First-principles data

ordered Ge0.5Si0.5S2 [P21/c, No. 14] by r²SCAN+rVV10 → modulus of rigidity (G) 8 GPa, Young's modulus 21 GPa
monoclinic GaAlO3 [C2/m, No. 12] by r²SCAN+rVV10 → decomposition energy ΔE_d (compound minus competing phases) 31 meV atom⁻¹